Calculated properties

r²SCAN+rVV10 run on KCuI2 (space group I4/mcm) finished: volume = 30.9 Å³ per atom
vdW-DF3-opt2 run on AcBiI (space group Cmcm) finished: volume = 38.6 Å³ per atom
r²SCAN+rVV10 run on monoclinic NbO₂(ClO₂) (space group No. 5) finished: volume = 14.7 Å³ per atom
r2SCAN run on Sb(SO4)Cl (space group Cc) finished: volume = 17.5 Å³ per atom
r²SCAN+rVV10 run on tetragonal Zr₂SiAsPo₂ (space group No. 115) finished: volume = 24.6 Å³ per atom
r²SCAN+rVV10 run on SrSb2SeF (space group C2/m) finished: volume = 25.3 Å³ per atom
r²SCAN+rVV10 run on monoclinic Rb₂O₂H(OH)·H₂O (space group No. 6) finished: volume = 13.4 Å³ per atom
r²SCAN+rVV10 run on cubic BaBi (space group No. 221) finished: volume = 39.2 Å³ per atom
r2SCAN run on Ac3Ir (space group Pnma) finished: volume = 36.3 Å³ per atom
r2SCAN run on monoclinic Ca₂Pt₂Ga (space group No. 15) finished: volume = 21.1 Å³ per atom
HSE06+D3 run on orthorhombic LiTlS (space group No. 62) finished: volume = 19.5 Å³ per atom
r2SCAN run on trigonal TiCu₂P₂ (space group No. 164) finished: volume = 14.2 Å³ per atom